DFT results

crystal	functional	valence offset (film less substrate) [eV]	conduction offset (film less substrate) [eV]
Lu₂Ti₂O₇ (100)/tetragonal HfO₂ (001) heterojunction	r²SCAN+rVV10 with HSE06 band edges	-0.42	-2.46